DFT results

compound, system, method, remark, result
near-surface diffusion of B away from the bulk in Al/Ni-terminated NiAl(110), "1.4 B/nm², most stable site at 2.15–4.3 Å depth → most stable site at depth ≤ 2.15 Å", r2SCAN+rVV10 on rescaled rev-vdW-DF2 geometries, "not checked against measurements; a whole plane shifted sideways, so it may depend on the slab's size", "energy barrier for the entire pathway, neglecting zero-point vibrational energy 0.05 eV"
hydrogen-passivated silicon (111) surface, "reaction SiHCl3(g) + H* → SiHCl2* + HCl(g) (exchange with a surface group; the two bonds swap partners) at a surface Si atom, 1.15 nm² supercell", HSE06-D3(BJ)//r2SCAN+rVV10 with a ωB97M-V cluster correction, not checked against measurements, "binding energy of the reactant to the surface (negative if bound) -0.34 eV; overall reaction energy ΔE (isolated reactants → isolated products) 0.53 eV; energy of reaction with all products still adsorbed, relative to the isolated reactants 0.32 eV; ΔE_des (gaseous product) 0.21 eV"
Mn4 cluster on Ru(0001), not reacted with the substrate, DFT (PBEsol), the same calculation in r2SCAN+rVV10 missed its lab check, energy of the heaped or upright form less the flat-lying form 1.76 eV
a free-standing (112) film of 8 cation layers cut from tetragonal (P42/nmc) HfO2, "indexed on a 3.6 × 3.6 × 5.2 Å cell, with 3 HCl taken up on each face per 36 Å² cell", r2SCAN+rVV10, not checked against measurements; it may have no barrier to the lower form; only metastable, "effective coordination number in cation layer 1 from the surface, averaged over both faces 7.2; effective coordination number in cation layer 2 from the surface, averaged over both faces 6.2; effective coordination number in cation layer 3 from the surface, averaged over both faces 7.5; effective coordination number in cation layer 4 from the surface, averaged over both faces 6.7"
clean (111) facet of Cu, "reaction CHO2* → H* + CO2 at a full inhibitor layer of HCOOH (bound by HCOOH → CHO2* + ½ H2; 6.7 per nm²), 1.48 nm² supercell", transition-state theory on optB88-vdW//r2SCAN+rVV10, r2SCAN+rVV10 missed its lab check on layers' densities and losses; other bonds change too, Arrhenius activation energy for product desorption into the gas phase at 250 °C 0.37 eV; common logarithm of k_des in s⁻¹ for the volatile product at 250 °C 11.3
CH3CH2CHC* dissociation to CH3CHCHC* + H* on the RhAl(110) surface exposing both Al and Rh, -, r2SCAN+rVV10//rev-vdW-DF2, not checked against measurements, reaction energy with each species adsorbed separately 0.05 eV
gaseous LuH3, name: lutetium trihydride, binary-encounter-Bethe (BEB) theory on Hartree-Fock orbitals with an ωB97M-V threshold, not checked against measurements; Hartree-Fock's electronic state may differ from DFT's, total ionisation cross section σ_ion for 70 eV electrons 6.25 Å²; total ionisation cross section σ_ion for 100 eV electrons 5.92 Å²; total ionisation cross section σ_ion for 200 eV electrons 4.72 Å²; total ionisation cross section σ_ion for 500 eV electrons 3.01 Å²; total ionisation cross section σ_ion for 1000 eV electrons 2.00 Å²
gas-phase reaction InCl2(OEt) → InCl2 + OEt, -, a collision-limit estimate on ωB97M-V//PBE0-D3(BJ), not checked against measurements, log10 of an upper bound on the high-pressure rate constant in s⁻¹ at 200 °C -11.6; log10 of an upper bound on the high-pressure rate constant in s⁻¹ at 300 °C -6.1; log10 of an upper bound on the high-pressure rate constant in s⁻¹ at 400 °C -2.3